Computed values

crystal; space group; system; theory; remark; net magnetization [Bohr magnetons per atom]
rutile MoO2; P42/mnm; -3% uniaxial strain along [110], other dimensions held; DFT (LDA); -; 0.51
RuAu4 intermetallic; R-3m; biaxial ε∥ = +0.75%, (0001) plane; DFT-r2SCAN; -; 0.31
manganese gallium phosphide (Mn3GaP); Pm-3m; -; DFT-PBE; not the ground state; 1.98
manganese gallium aluminum oxide (Mn4GaAlO7); P6_3/mmc; -; DFT-r2SCAN; -; 0.00
ordered MnTe0.75Se0.25; Pm-3m; same cell size and shape as Ca4Te3Se; DFT-PBEsol; -; 2.50
vanadium tungsten molybdenum selenide (V2WMoSe8); P-6m2; -; DFT-PBE; -; 0.15
Ag2Co2AlGaO6; Pmm2; spin-polarized, FM; rev-vdW-DF2; -; 0.51
cadmium vanadium selenide (CdV2Se4); Fd-3m; -; SCAN; -; 0.57
chromium tungsten molybdenum nitride (Cr2WMoN4); Pmm2; +1.5% equibiaxial strain in (001), other strain components zero; DFT-PBEsol; -; 0.27
rubidium magnesium vanadium fluoride (RbMgVF6); Imma; -; PBE+U; -; 0.22
TiTa8AlC6; P-6m2; -2% uniaxial strain along [11-20]; DFT-PBE; doubtful: the cells may differ in a second way, such as a distortion that only some of them made, so their differences needn't come from the stated change; 0.04
Fe3SO6; R3; -; DFT (LDA); doubtful: the smearing may have much effect on the result; 0.41